{"formula": "YIr₂In₇", "sg": "I4/mmm", "xc": "DFT (r2SCAN)", "width of the energy range where the principal components of Re ε differ in sign [eV]": 0.00, "mean imaginary dielectric constant ε₂ due to interband transitions at wavelengths of 800 to 2500 nm": 28}
{"formula": "Ca₂Ni₄SnSi", "sg": "P3̄m1", "xc": "DFT (r2SCAN)", "width of the energy range where the principal components of Re ε differ in sign [eV]": 0.54, "mean imaginary dielectric constant ε₂ due to interband transitions at wavelengths of 800 to 2500 nm": 9.1}
{"formula": "Ba5Mg4Au4", "sg": "I4/m", "xc": "DFT (r2SCAN)", "width of the energy range where the principal components of Re ε differ in sign [eV]": 0.00, "mean imaginary dielectric constant ε₂ due to interband transitions at wavelengths of 800 to 2500 nm": 38}
{"formula": "SrCa₃Ag₄", "sg": "Pmm2", "xc": "DFT (r2SCAN)", "width of the energy range where the principal components of Re ε differ in sign [eV]": 0.00, "mean imaginary dielectric constant ε₂ due to interband transitions at wavelengths of 800 to 2500 nm": 27}
{"formula": "In₂Bi", "sg": "Cmcm", "xc": "r²SCAN+rVV10", "width of the energy range where the principal components of Re ε differ in sign [eV]": 0.00, "mean imaginary dielectric constant ε₂ due to interband transitions at wavelengths of 800 to 2500 nm": 60}
{"formula": "Sr₂Pd₄GaGe₃", "sg": "P4̄m2", "xc": "DFT (r2SCAN)", "width of the energy range where the principal components of Re ε differ in sign [eV]": 0.00, "mean imaginary dielectric constant ε₂ due to interband transitions at wavelengths of 800 to 2500 nm": 38}
{"formula": "CaIrCuSi₂", "sg": "I4̄m2", "xc": "DFT (r2SCAN)", "width of the energy range where the principal components of Re ε differ in sign [eV]": 0.00, "mean imaginary dielectric constant ε₂ due to interband transitions at wavelengths of 800 to 2500 nm": 37}
{"formula": "HfNi₉Al₂", "sg": "P4/mmm", "xc": "DFT (r2SCAN)", "width of the energy range where the principal components of Re ε differ in sign [eV]": 0.00, "mean imaginary dielectric constant ε₂ due to interband transitions at wavelengths of 800 to 2500 nm": 45}
{"formula": "LaMgPd₂Zn₂", "sg": "P3̄m1", "xc": "DFT (r2SCAN)", "width of the energy range where the principal components of Re ε differ in sign [eV]": 0.00, "mean imaginary dielectric constant ε₂ due to interband transitions at wavelengths of 800 to 2500 nm": 40}
{"formula": "CaYAl₆", "sg": "Pmm2", "xc": "DFT (r2SCAN)", "width of the energy range where the principal components of Re ε differ in sign [eV]": 0.00, "mean imaginary dielectric constant ε₂ due to interband transitions at wavelengths of 800 to 2500 nm": 41}
{"formula": "K2CuCoF6", "sg": "P4/mmm", "xc": "r²SCAN+U", "width of the energy range where the principal components of Re ε differ in sign [eV]": 1.06, "mean imaginary dielectric constant ε₂ due to interband transitions at wavelengths of 800 to 2500 nm": 0.87}
{"formula": "Sc₃Zn₂In₃", "sg": "P6̄2m", "xc": "DFT (r2SCAN)", "width of the energy range where the principal components of Re ε differ in sign [eV]": 0.00, "mean imaginary dielectric constant ε₂ due to interband transitions at wavelengths of 800 to 2500 nm": 33}
{"formula": "Y₂Ir₄GaSi₃", "sg": "P4̄m2", "xc": "DFT (r2SCAN)", "width of the energy range where the principal components of Re ε differ in sign [eV]": 0.00, "mean imaginary dielectric constant ε₂ due to interband transitions at wavelengths of 800 to 2500 nm": 30}
{"formula": "Mg₂Ag₃Zn₂", "sg": "C2/m", "xc": "DFT (r2SCAN)", "width of the energy range where the principal components of Re ε differ in sign [eV]": 0.00, "mean imaginary dielectric constant ε₂ due to interband transitions at wavelengths of 800 to 2500 nm": 29}
{"formula": "CaAuInAl", "sg": "Cmc2₁", "xc": "DFT (r2SCAN)", "width of the energy range where the principal components of Re ε differ in sign [eV]": 0.00, "mean imaginary dielectric constant ε₂ due to interband transitions at wavelengths of 800 to 2500 nm": 25}
{"formula": "SrInGa₃", "sg": "Cmcm", "xc": "DFT (r2SCAN)", "width of the energy range where the principal components of Re ε differ in sign [eV]": 0.00, "mean imaginary dielectric constant ε₂ due to interband transitions at wavelengths of 800 to 2500 nm": 29}